DFT results

MoSbO4 (Pna21), u: 1.3, j: 0.3, bands: r2scan, kelvin: 600; r2SCAN+DMFT on the frontier bands at 600 K with U = 1.3 eV, paramagnetic; paramagnetic-state persistent on-site moment (one Cartesian component) from dynamical mean-field theory on the frontier bands 1 μ_B